Calculated properties

[r²SCAN+rVV10//rev-vdW-DF2] fragmentation of surface-bound SiBrN(CH3)2 into N(CH3)2 and SiBr adsorbates on ZrSi2(021) (Si as the terminating layer, unit cell edges c < a < b) (remark: the same calculation in rev-vdW-DF2 missed its lab check): activation energy from the adsorbed reactant = 0.52 eV
[rev-vdW-DF2] alpha-cristobalite SiO2 (101) surface carrying 4.9 × 10¹⁴ single silanols/cm², band of the Mo-Cl stretch of Cl bonded to Mo (mixed with the Mo-S stretch of SH bonded to Mo; one mode per cell) at the reacting site after the step O-MoOCl3* + H2S → O-MoOCl2(SH)* + HCl (earlier: MoOCl4 binds at O-H and loses Cl as HCl), 1.6 nm² cell (remark: not checked against measurements; the product may have lower forms; less sure, as it couples to atoms that were held): IR intensity per cell with the field normal to the surface = 0.1 km/mol
[r²SCAN+rVV10] bare monoclinic ZrO2(-111), band of the umbrella of CH3 bonded to Si (3 modes per cell) at the reacting site after the step SiMe3(NMe2) → SiMe3* + NMe2*, 1.3 nm² cell (remark: such values missed their lab check in r2SCAN+rVV10; the product may have lower forms): harmonic vibrational frequency of the band's lowest mode = 1255 1/cm, max. harmonic freq. in the band = 1268 1/cm, vibrational wavenumber (harmonic, probing field normal to the surface) = 1268 1/cm, harmonic IR band position for light polarized parallel to the surface = 1257 1/cm
[LAK with a full core hole on r²SCAN geometries] amorphous phase of In-Ga-Zn-O with 2:3:1 cation stoichiometry, O atom (neighbours Ga at 1.90 Å (which has 4 O), Zn at 2.03 Å (4 O), In at 2.08 Å (4 O), In at 2.41 Å (5 O); 2.58 Å from the defect) at an O vacancy (charge +2; the missing O was bonded to 4 In; nearest metals In at 2.0 Å, In at 2.3 Å, In at 2.3 Å, In at 2.4 Å and Ga at 3.8 Å) (remark: such values missed their lab check; a learned potential made the glass; includes a lasting rearrangement of the glass): chemical shift of the O K absorption edge onset vs. the same atom with the defect absent = 0.11 eV, O K-edge absorption centroid shift relative to the same atom without the defect = -0.23 eV
[r²SCAN] amorphous gallium-zinc oxide (1:1 Ga:Zn), O atom (bonded to 2 Ga and 1 Zn; 3.75 Å from the defect) at an O vacancy holding one H (charge +1; as H on metal; the missing O was bonded to 2 Ga and 1 Zn; nearest metals Ga at 1.8 Å, Ga at 1.9 Å, Zn at 2.6 Å, Zn at 2.9 Å and Ga at 3.3 Å) (remark: such values missed their lab check; a learned potential made the glass): nuclear quadrupole coupling constant C_Q of ¹⁷O = 5.61 MHz, η (EFG) = 0.80
[HSE06 on r²SCAN geometries] Si (space group #227), Pd on Si's site at the 90° Shockley partial, Burgers vector 1/6⟨112⟩, line along ⟨110⟩, glide plane (111), core structure: glide set, with the double-period reconstruction, one defect per 15.4 Å of line (remark: not checked against measurements): 0/-1 charge-state transition energy in the bulk crystal, away from the dislocation, referenced to the bulk valence band edge = 0.87 eV
[r²SCAN+rVV10] CoCp2 adsorbed on bare wurtzite ZnO(10-10), coverage 0.75 per nm², intact (remark: not checked against measurements; the gap nearly closes, so it's sensitive to the cell and method): electronic adsorption energy ΔE_ads, exothermic negative = -1.30 eV
[r²SCAN+rVV10] bare AlN(10-10), band of the rock of CH3 bonded to N (the 2nd highest in wavenumber of 4 such; one mode per cell) at the reacting site after the step SiMe3(NMe2) → SiMe3* + NMe2*, 0.9 nm² cell (remark: not checked against measurements; the product may have lower forms): IR intensity per cell with the field normal to the surface = 0.9 km/mol
[LAK ΔSCF on r²SCAN geometries] InGaZnO4 in the amorphous phase, O atom (neighbours Ga at 1.83 Å (which has 4 O), Zn at 1.93 Å (4 O), Zn at 1.98 Å (5 O); 3.64 Å from the defect) at an O vacancy with one H 4.0 Å away (charge -1; as H on metal; the missing O was bonded to 1 In, 1 Ga and 1 Zn; the metals nearest to the vacant site are Ga at 1.4 Å, In at 1.7 Å, Zn at 2.2 Å, Zn at 3.3 Å and In at 3.5 Å) (remark: not checked against measurements; a learned potential made the glass; metals trap two of the electrons, and in HSE06 such forms are almost never as stable as charge +1; without the cell's charged background, about 0.2 eV higher per unit of positive charge): O 1s chemical shift in binding energy, referenced to the average of all O sites in the defect-free film = -0.23 eV
[rev-vdW-DF2 on r²SCAN+rVV10 geometries] one N guest atom on a free-standing graphene sheet with a one-ring, six-atom pore whose 6 pore-edge carbons each hold one H (remark: barely checked against measurements; a lower state that displaces an atom of the sheet isn't counted): adsorption energy at the most favorable site (isolated-atom reference, positive if exothermic) = 1.82 eV, formation energy at the deepest site with ½ N2 as reference = 3.29 eV, deepest-site energy with respect to the adsorbed atom on the undefected layer = -1.04 eV
[GGA-PBEsol] Co (space group P63/mmc), under a constant hydrostatic pressure of 8 GPa, in tension along [0001], other stresses relaxed, stress and strain counted from the hydrostatic state (remark: past the first instability in PBEsol): volume strain ε_V in tension at ε = 12.5% = 8.0 %, volume strain ε_V in tension at ε = 15% = 9.8 %, volume strain ε_V in tension at ε = 17.5% = 11.5 %, volume strain ε_V in tension at ε = 20% = 13.3 %, volume strain ε_V in tension at ε = 22.5% = 15.0 %, volume strain ε_V in tension at ε = 25% = 16.8 %
[rev-vdW-DF2//r²SCAN+rVV10] fluorinated β-Ga2O3(010), with 11.6 F per nm², ligand transfer F* + SiBr(CH3)3 → Br* + SiF(CH3)3, which hands Br to a top Ga atom (originally bonded to 3 F and 2 O), 1.37 nm² cell (remark: r2SCAN+rVV10 missed its lab check on barriers; a more strongly bound state lies off this path; the ligand ends on another atom; the surface is metastable, as it has a lower form): maximum energy climb along the path through desorption, from any state to a later one = 0.47 eV